First-principles data

Compound, Space group, Theory, Remark, Energy per atom referenced to the R-3m atomic arrangement [meV atom⁻¹]
SnGeTe2, Fd-3m, HSE06, doubtful: it includes the strain energy of another functional's geometry, 0.199
AgAu, Imma, EAM (force field), -, 6.833
ordered TlCl0.5Br0.5, Imma, TPSS, doubtful: it includes the strain energy of another functional's geometry, 2.972
MgZnSe2, Imma, LDA, -, -4.982